Simulation summary

- TiVO4 in No. 47, -1% biaxial strain in the (001) plane: PBEsol DOS near E_F (about ±0.4 eV) 0.390 states/eV per atom, spin polarization near E_F 84.42 %, maximum spin magnetic moment on a single atom 0.985 Bohr magnetons